DFT results

1. Ba$_2$GaSbS$_6$ (Fm$\bar{3}$m): GGA-PBEsol (remark: doubtful: it includes the strain energy of another functional's geometry) heat of formation -1.0 eV per atom
2. TaNbO$_5$ (I4mm): GGA-PBEsol heat of formation -2.7 eV per atom